First-principles data

formula  space group  system  observed  theory  remark  result
Co2As2O5  #15  -  -  r2SCAN+U  -  E_form -1.20 eV per atom
MnCo5Al4  P4/mmm  -  -  r2SCAN  -  theoretical bandgap 0.00 eV
B3 AlP  -  -  -  derived from r2SCAN and from AFQMC on cohesion (with the RPA's size correction)  -  AFQMC cohesive energy density 0.2098 eV/Å³
KGeON  Pca21  (010) surface  -  r2SCAN  -  E_vac − E_VBM 3.15 eV
NaAl(PO4)F  C2/c  -  -  derived from diffusion Monte Carlo on cohesion (with LDA's fixed nodes) and from the RPA on formation and cohesion (on r2SCAN's orbitals)  -  amount by which the random phase approximation underestimates the cohesive energy 0.27 eV per atom
Fe13Ge2  P-1  (100) surface  -  r2SCAN  -  surface energy γ 2.11 J/m²
BaSiO3  Pnma  -  -  r2SCAN+rVV10  -  bulk modulus 59 GPa
ZnRhF6  R-3  -  -  HSE06  -  theoretical Eg^dir 2.24 eV
KErSe2  #166  -  -  r2SCAN+rVV10  4f levels left out  theoretical Eg^dir 3.15 eV
Li2HgSnTe4  #121  -  -  AFQMC on cohesion (with the RPA's size correction)  -  AFQMC atomization energy per atom 2.66 eV per atom; fraction of the cohesive energy due to electron correlation 46 %
BaIn6  P4/nbm  (101) surface  -  r2SCAN  -  surface energy γ 0.54 J/m²
MgBeTe2  #122  -  -  r2SCAN  -  D_calc 4.32 g/cm^3; E_hull (compound itself excluded from the hull) 39 meV/atom; energy of cohesion 3.24 eV per atom
Ba2VO4  #14  -  -  r2SCAN+U  -  Li intercalation capacity 68 mAh/g
Cs2NaAlF6  #225  -  -  r2SCAN  -  G 18.4 GPa; Young's modulus 48.3 GPa
Y5Au2  C2/c  (31-1) surface  -  r2SCAN  perhaps lowered by a distortion  surface energy γ 1.16 J/m²
rutile TiO2  P42/mnm  -  shear modulus = 115 GPa (rutile, isotropic average), Young's modulus = 283 GPa (rutile, ceramic)  r2SCAN  -  G 120 GPa; Young's modulus 307 GPa